CrICl2 (C2/m) by r2SCAN+U+rVV10 -> Cr 3d orbital occupancy per atom 4.5, mean energy of the filled chromium 3d states measured from the valence band edge -2.49 eV, I 5p orbital occupancy per atom 5.2, mean energy of the filled iodine 5p states measured from the valence band edge -1.43 eV, Cl 3p orbital occupancy per atom 5.4, mean energy of the filled chlorine 3p states measured from the valence band edge -2.98 eV
Y2Cu2Ag (P4/mbm) by r2SCAN -> Y 4d orbital occupancy per atom 2.2, occupied Y 4d band centre relative to EF -2.06 eV, Cu 3d orbital occupancy per atom 9.7, occupied Cu 3d band centre relative to EF -3.43 eV, Ag 4d orbital occupancy per atom 9.8, occupied Ag 4d band centre relative to EF -4.93 eV
Sr2Ag3Ga5 (Ibam) by r2SCAN -> Ag 4d orbital occupancy per atom 9.7, occupied Ag 4d band centre relative to EF -5.28 eV, Ga 4s orbital occupancy per atom 1.3, occupied Ga 4s band centre relative to EF -6.21 eV, Ga 4p orbital occupancy per atom 2.5, occupied Ga 4p band centre relative to EF -2.64 eV
AcPdPtO6 (P-31c) by r2SCAN -> Pd 4d orbital occupancy per atom 7.8, occupied Pd 4d band centre relative to EF -4.11 eV, Pt 5d orbital occupancy per atom 7.4, occupied Pt 5d band centre relative to EF -4.27 eV, Ac 6d orbital occupancy per atom 0.9, occupied Ac 6d band centre relative to EF -3.53 eV
Ca3Fe2Re2O12 (P1) by r2SCAN+U -> Fe 3d orbital occupancy per atom 6.0, mean energy of the filled iron 3d states measured from the valence band edge -4.19 eV, Re 5d orbital occupancy per atom 3.9, mean energy of the filled rhenium 5d states measured from the valence band edge -6.71 eV, O 2p orbital occupancy per atom 5.0, mean energy of the filled oxygen 2p states measured from the valence band edge -4.19 eV
CsC6HO4Cl2·2H2O (P2_1/c) by r2SCAN+rVV10 -> O 2p orbital occupancy per atom 4.7, mean energy of the filled oxygen 2p states measured from the valence band edge -4.38 eV, Cl 3p orbital occupancy per atom 5.1, mean energy of the filled chlorine 3p states measured from the valence band edge -3.66 eV
Ta4Pd3S16 (C2/m) by r2SCAN+rVV10 -> Pd 4d orbital occupancy per atom 8.6, occupied Pd 4d band centre relative to EF -4.43 eV, Ta 5d orbital occupancy per atom 3.6, S 3p orbital occupancy per atom 4.4, occupied S 3p band centre relative to EF -3.64 eV
La4ZnAl3 (R-3m) by r2SCAN -> Al 3p orbital occupancy per atom 2.0, occupied Al 3p band centre relative to EF -1.36 eV